Calculated properties

Q: What does r²SCAN give for pyrochlore La$_{2}$Sn$_{2}$O$_{7}$?
A: The reflectance at 58.4 nm by TDDFT is 4.9 %, the reflectance at 30.4 nm by TDDFT is 1.24 %, the depth of absorption at 58.4 nm by TDDFT is 10.1 nm and the depth of absorption at 30.4 nm by TDDFT is 17.9 nm.